Simulation summary

With r2SCAN, we obtain for the (101) facet of intermetallic Sc4Ag2GaAl (space group P4/mmm) a work function of 3.22 eV.
Calculations on the (011) facet of lithium silver gold fluoride (Li8Ag31AuF40) (space group P1) with r2SCAN (remark: may be polar) yield a surface energy of 0.52 J/m².
Calculations on Zr3Os3SiP2 (space group P-62m) with PBEsol yield a shear modulus of 119 GPa and a Young's modulus of 307 GPa.
With PBEsol, we obtain for intermetallic TiTaW3Cd (space group P4/nmm) a formation energy of -0.07 eV per atom.
Calculations on V3O7 (space group I212121) with r²SCAN+U yield a largest atomic moment of 0.64 μB, a magnetisation of 0.00 T and a lead of parallel spins over the best other order of -11 meV per magnetic atom.
Calculations on Si39BC39Sb (space group P1) with r2SCAN yield a magnetic moment of 0.00 μB per atom.
Calculations on Zr2CO2 (space group P-3m1) with r2SCAN yield a magnetic moment of 0.00 μB per atom.
With r2SCAN, we obtain for Ti4MoB2HTe (space group C2/m) a density of 6.45 g/cm³, an energy above competing phases of 91 meV/atom, a cohesive energy of 5.22 eV/atom and a states at Fermi level of 0.38 per eV per atom.
With BEEF-vdW, we obtain for intermetallic Ca2Pd12AgTl (space group Cmme) a volume of 17.6 Å³ per atom.
With r2SCAN, we obtain for Y7Ga16Sb (space group P6/mmm) a bulk modulus of 78 GPa.
Calculations on the (10-1) facet of Pt2BP7F24 (space group Pm) with r²SCAN+rVV10 yield a surface energy of 0.09 J/m².
With HSE06, we obtain for K12Zn5GeS12 (space group P1) a formation energy of -1.11 eV per atom.
With r²SCAN+rVV10, we obtain for the (001) surface of ThPS (space group P4/nmm) a work function of 3.80 eV.
With HSE06, we obtain for Ti8Sn15TeO48 (space group Cmm2) a computed band gap of 2.38 eV.
Calculations on the (331) facet of cubic Laves phase HfCr2 with r2SCAN yield a work function of 3.74 eV.
With r2SCAN, we obtain for actinium tantalum oxide (AcTaO4) (space group Cmc21) a static dielectric constant of 67.4.